DFT results

r²SCAN+rVV10 gives Si$_{2}$CO$_{2}$ in C2, no. 5 a ΔE$_{f}$ of -1.88 eV/atom. r²SCAN+U predicts that chromium molybdenum oxide (CrMo$_{2}$O$_{6}$) in P4$_{2}$/mnm, no. 136 has a ΔE$_{f}$ of -2.12 eV/atom. r2SCAN predicts that Cd$_{3}$InCr$_{8}$AsSe$_{3}$S$_{12}$ in Pm, no. 6 has a ΔE$_{f}$ of -0.92 eV/atom. r2SCAN predicts that Rb2LiNbO4 in Cmc21 has a ΔE$_{f}$ of -2.45 eV/atom. r2SCAN gives Tc4Os3Al in Pmma a ΔE$_{f}$ of -0.13 eV/atom. r2SCAN gives SrSc$_{2}$SiO$_{6}$ in P2$_{1}$/c, no. 14 a ΔE$_{f}$ of -3.47 eV/atom. r2SCAN predicts that scandium vanadium oxide (Sc$_{2}$V$_{2}$O$_{7}$) in Fd$\bar{3}$m, no. 227 has a ΔE$_{f}$ of -3.13 eV/atom. r2SCAN gives NdMnAsO in P4/nmm, no. 129 a ΔE$_{f}$ of -2.11 eV/atom. r2SCAN gives BaWCu2 in P-3m1 a ΔE$_{f}$ of 0.04 eV/atom. r²SCAN+rVV10 predicts that Se$_{4}$Br$_{2}$ in C2, no. 5 has a ΔE$_{f}$ of -0.05 eV/atom. r2SCAN predicts that titanium niobium carbide (Ti$_{2}$Nb$_{3}$C) in C2/m, no. 12 has a ΔE$_{f}$ of -0.33 eV/atom. r2SCAN gives barium strontium beryllium oxide (Ba$_{2}$Sr$_{2}$BeO$_{5}$) in Cmcm, no. 63 a ΔE$_{f}$ of -2.82 eV/atom. r2SCAN predicts that scandium niobium nitride (ScNbN$_{2}$) in R3m, no. 160 has a ΔE$_{f}$ of -1.76 eV/atom. r2SCAN predicts that Mg4BeSi5F30 in R-3 has a ΔE$_{f}$ of -3.55 eV/atom. r2SCAN predicts that cesium europium oxide (Cs$_{2}$EuO$_{2}$) in P$\bar{1}$, no. 2 has a ΔE$_{f}$ of -1.98 eV/atom. r2SCAN gives iron palladium in I4$_{1}$/amd, no. 141 a ΔE$_{f}$ of -0.07 eV/atom. r²SCAN+U+rVV10 gives vanadium tungsten oxide (V$_{2}$WO$_{7}$) in P2$_{1}$/c, no. 14 a ΔE$_{f}$ of -2.32 eV/atom. r²SCAN+rVV10 gives BiMoSbSe5 in P-1 a ΔE$_{f}$ of -0.47 eV/atom. r²SCAN+rVV10 gives Li$_{3}$Mg$_{6}$Sb$_{3}$N$_{2}$ in P$\bar{3}$m1, no. 164 a ΔE$_{f}$ of -0.52 eV/atom. r2SCAN gives Sc$_{3}$Zr$_{3}$Si$_{2}$P$_{4}$S$_{24}$Cl in P1, no. 1 a ΔE$_{f}$ of -1.13 eV/atom. r²SCAN+U predicts that SrLa2MnO6 in P-1 has a ΔE$_{f}$ of -3.15 eV/atom. r²SCAN+rVV10 gives SiTeO$_{5}$ in P2$_{1}$, no. 4 a ΔE$_{f}$ of -1.88 eV/atom. r2SCAN gives BaLa2Ga2As4 in P-1 a ΔE$_{f}$ of -1.24 eV/atom. r²SCAN+rVV10 gives Ru2P2Se in P21/c a ΔE$_{f}$ of -0.58 eV/atom. r²SCAN+U predicts that CrV$_{2}$O$_{3}$F$_{3}$ in Pmn2$_{1}$, no. 31 has a ΔE$_{f}$ of -2.78 eV/atom. r2SCAN predicts that BaZrSnO5 in Pnma has a ΔE$_{f}$ of -2.89 eV/atom. r²SCAN+rVV10 predicts that CoSc2VN4 in P-1 has a ΔE$_{f}$ of -1.41 eV/atom. r²SCAN+rVV10 predicts that silver beryllium tin sulfide (Ag$_{2}$Be$_{2}$SnS$_{5}$) in P2$_{1}$, no. 4 has a ΔE$_{f}$ of -0.63 eV/atom. Measurements on MnS2 (hauerite, Pa-3) find a formation enthalpy of -223.8 kJ/mol, or -0.7732 eV/atom (298 K). r²SCAN+rVV10 gives manganese disulphide in Fd$\bar{3}$m, no. 227 a ΔE$_{f}$ of -0.79 eV/atom. r²SCAN+rVV10 predicts that magnesium mercury zinc sulfide (MgHg$_{4}$Zn$_{3}$S$_{8}$) in P$\bar{4}$, no. 81 has a ΔE$_{f}$ of -0.66 eV/atom. HSE06 gives cesium manganese tin chloride (Cs$_{2}$MnSnCl$_{6}$) in Fm$\bar{3}$m, no. 225 a ΔE$_{f}$ of -1.68 eV/atom. r²SCAN+rVV10 gives iridium zinc antimonide (IrZn$_{2}$Sb) in P$\bar{1}$, no. 2 a ΔE$_{f}$ of -0.22 eV/atom.